## gaseous SeCl(NHMe), name: chloro(methylamido)selenium
ωB97M-V without VV10//ωB97X-D3(BJ) results
remark: not checked against measurements
orientationally averaged static electronic polarizability: 9.88 Å³

## gaseous SnF(OH)2, name: fluorodihydroxotin
ωB97M-V without VV10//ωB97X-D3(BJ) results
remark: not checked against measurements
orientationally averaged static electronic polarizability: 7.32 Å³

## gaseous InMe(NHMe), name: methyl(methylamido)indium
ωB97M-V without VV10//ωB97X-D3(BJ) results
remark: not checked against measurements
orientationally averaged static electronic polarizability: 12.4 Å³

## gaseous SiEt2Cl2, name: dichlorodiethylsilane
ωB97M-V without VV10//ωB97X-D3(BJ) results
remark: not checked against measurements
orientationally averaged static electronic polarizability: 15.1 Å³

## gaseous CrCp2, name: bis(cyclopentadienyl)chromium
ωB97M-V without VV10//ωB97X-D3(BJ) results
remark: not checked against measurements
orientationally averaged static electronic polarizability: 18.9 Å³

## gaseous NiBr(NH2), name: amidobromonickel
ωB97M-V without VV10//ωB97X-D3(BJ) results
remark: not checked against measurements
orientationally averaged static electronic polarizability: 9.62 Å³

## gaseous NiOCl, name: chlorooxonickel
ωB97M-V without VV10//ωB97X-D3(BJ) results
remark: not checked against measurements
orientationally averaged static electronic polarizability: 6.75 Å³

## gaseous ZnMe(OiPr), name: isopropoxo(methyl)zinc
ωB97M-V without VV10//ωB97X-D3(BJ) results
remark: not checked against measurements
orientationally averaged static electronic polarizability: 11.9 Å³

## gaseous SiH, name: silylidyne radical
ωB97M-V without VV10//ωB97X-D3(BJ) results
remark: not checked against measurements
orientationally averaged static electronic polarizability: 6.24 Å³

## gaseous SiF3(OCH2CF3), name: trifluoro(2,2,2-trifluoroethoxy)silane
ωB97M-V without VV10//ωB97X-D3(BJ) results
remark: not checked against measurements
orientationally averaged static electronic polarizability: 7.76 Å³

## gaseous AlMe3(CO), name: carbonyltrimethylaluminium
ωB97M-V without VV10//ωB97X-D3(BJ) results
remark: not checked against measurements
orientationally averaged static electronic polarizability: 12.0 Å³

## gaseous Pt(C2H4)(CO)2, name: dicarbonyl(ethylene)platinum
ωB97M-V without VV10//ωB97X-D3(BJ) results
remark: not checked against measurements
orientationally averaged static electronic polarizability: 13.3 Å³

## gaseous InMe3(py), name: trimethyl(pyridine)indium
ωB97M-V without VV10//ωB97X-D3(BJ) results
remark: not checked against measurements
orientationally averaged static electronic polarizability: 21.2 Å³

## gaseous NbOBr2, name: dibromooxoniobium
ωB97M-V without VV10//ωB97X-D3(BJ) results
remark: not checked against measurements
orientationally averaged static electronic polarizability: 12.8 Å³

## gaseous SnH2(CF3), name: dihydrido(trifluoromethyl)tin
ωB97M-V without VV10//ωB97X-D3(BJ) results
remark: not checked against measurements
orientationally averaged static electronic polarizability: 8.84 Å³

## gaseous GeH3(NEt2), name: (diethylamino)germane
ωB97M-V without VV10//ωB97X-D3(BJ) results
remark: not checked against measurements
orientationally averaged static electronic polarizability: 13.6 Å³

## gaseous MoCl4(OiPr), name: tetrachloro(isopropoxo)molybdenum
ωB97M-V without VV10//ωB97X-D3(BJ) results
remark: not checked against measurements
orientationally averaged static electronic polarizability: 22.2 Å³

## gaseous SiH2(NHtBu), name: (tert-butylamido)dihydridosilicon
ωB97M-V without VV10//ωB97X-D3(BJ) results
remark: not checked against measurements
orientationally averaged static electronic polarizability: 14.0 Å³

## gaseous Pt(OAc)2, name: bis(acetato)platinum
ωB97M-V without VV10//ωB97X-D3(BJ) results
remark: not checked against measurements
orientationally averaged static electronic polarizability: 14.2 Å³

## gaseous PH(NH2), name: amidohydridophosphorus
ωB97M-V without VV10//ωB97X-D3(BJ) results
remark: not checked against measurements; a structure keeps a stray imaginary mode
orientationally averaged static electronic polarizability: 5.89 Å³

## gaseous ZnMeCl, name: chloro(methyl)zinc
ωB97M-V without VV10//ωB97X-D3(BJ) results
remark: not checked against measurements
orientationally averaged static electronic polarizability: 7.78 Å³

## gaseous SiH2(OSiMe3), name: dihydrido(trimethylsiloxo)silicon
ωB97M-V without VV10//ωB97X-D3(BJ) results
remark: not checked against measurements
orientationally averaged static electronic polarizability: 14.4 Å³

## gaseous MnH(CO)2, name: dicarbonylhydridomanganese
ωB97M-V without VV10//ωB97X-D3(BJ) results
remark: not checked against measurements; a ground state's spin is unsure
orientationally averaged static electronic polarizability: 11.9 Å³

## gaseous CrOCl2, name: dichlorooxochromium
ωB97M-V without VV10//ωB97X-D3(BJ) results
remark: not checked against measurements
orientationally averaged static electronic polarizability: 9.45 Å³